First-principles data

Mo2OF4 [Cmmm] / r²SCAN+U / maximum local moment m_max: 1.41 μB / μ0M: 0.00 T / ferromagnetic stabilization energy relative to the lowest competing magnetic order: -221 meV per magnetic atom